Calculations on MgPt5Si (P4/mmm) (spin-orbit: if heavy) with the Boltzmann equation for a metal (r2SCAN, scaled by Ziman's formula, with PBEsol's spin-orbit correction) yield a phonon-limited resistivity at 77 K by Ziman's formula in r2SCAN, with any correction for spin-orbit coupling of 4.07 μΩ cm.

Calculations on SrCaGa4I8 (I-4) with DFT-r2SCAN yield a magnetic moment of 0.00 μB per atom.

Calculations on CdZnInOF5 (Pca2_1) with r2SCAN+rVV10 yield a bulk modulus of 110 GPa.

With r2SCAN+rVV10, we obtain for Ca2YTe3 (P4/nmm) a bulk modulus of 49 GPa.

With r2SCAN, from the optical spectrum, we obtain for Sr3YO4 (I4/mmm) a plasma energy of the free electrons of 3.73 eV.

Calculations on LiAlSiS4 (Pc) with DFT-r2SCAN yield a shear modulus of 21 GPa and a Young's modulus of 53 GPa.

Calculations on HfSnO3 (R-3) with DFT-HSE06 yield a calculated least direct gap of 4.40 eV.

Calculations on LuSe2 (P2_1/c) with vdW-DF-cx yield a density of 8.56 g/cm³, an energy above competing phases of 15 meV/atom and a states at Fermi level of 0.07 per eV per atom.

With DFT-r2SCAN, we obtain for Gd3ScO6 (P2_1/c) a density of 7.45 g/cm³, an energy above competing phases of 69 meV/atom and a cohesive energy of 7.01 eV/atom.

Calculations on TiN2O2F6 (P-3m1) with r2SCAN+rVV10 yield a magnetic moment of 0.00 μB per atom.

With DFT-r2SCAN, we obtain for KTeO3 (I4) a formation energy of -1.36 eV per atom.

With G0W0@r2SCAN, we obtain for AlSiC2 (P-4m2) an inelastic mean free path of electrons at 5 eV by G0W0 of 3.4 nm, a lifetime of holes at 2 eV by G0W0 of 1.8 fs and an inelastic mean free path of holes at 2 eV by G0W0 of 1.1 nm.

Calculations on Ba3SnTe4Br2 (Cmc21) with DFT-r2SCAN yield a shear modulus of 9 GPa and a Young's modulus of 23 GPa.

With BSE on r2SCAN, we obtain for OF2 (Aea2) a linear dichroism of the F K edge of 4.72 Mb and a depth of the F K edge's first peak under the conduction band by the Bethe-Salpeter equation of 8.7 eV.

With DFT-r2SCAN, we obtain for LiGa2 (Cmmm) a volume of 15.9 Å³ per atom.

With DFT-r2SCAN, we obtain for Cs2Cd2Te3 (C2/c) a formation energy of -0.93 eV per atom.